r2SCAN run on VSi2 (P6222), off-center B on V's site (remark: not checked against measurements; only metastable, as the same atoms are lower as a pair) finished: E_f − E_f,min for B sites, Si-rich limit bounded by zero native defect formation energy = 0.96 eV